Formula	Space group	Functional	Wavelength (dip in reflectance) [nm]	Reflectance (dip in reflectance) [%]
Ca2NiCu3Ge4	P-4m2, tetragonal	DFT (r2SCAN)	450	37